DFT results

r2SCAN with HSE06 band edges predicts that a Sn<sub>In</sub> center in InAl<sub>2</sub>P<sub>3</sub> [Cc, no. 9] (in the growth environment that most promotes this defect) (remark: further charges may be stable) has a formation energy in the +1 charge state with the Fermi level at the valence band maximum of -1.10 eV and a formation energy in the -1 charge state with the Fermi level at the valence band maximum of 3.33 eV.